Calculated properties

PBE+SOC predicts that wurtzite MgTe (P = 3 GPa) has a calculated smallest direct gap of 2.442 eV. As measured, MgTe (β, wurtzite, P63mc) at ambient pressure has a band gap of 3.49 eV (direct).